{"compound": "dried amorphous SiO2, with strained, exposed Si and 1.4 free OH per nm²", "system": "N atom (in C4H13N2Si; bonded to 2 C and Si; one of 2 alike) of reacted SiH(NMe2)3 (split into C4H13N2Si (on O) and C2H6N (on Si)), coverage 0.69 per nm²", "method": "HSE06 ΔSCF on r2SCAN+rVV10 geometries", "remark": "not checked against measurements; one small patch, and a learned potential made the glass; the surface is metastable, as it has a lower form; other products may be lower", "core-level N 1s binding-energy shift (relative to N bonded to 2 C and Si in gaseous SiH(NMe2)3) [eV]": 0.40}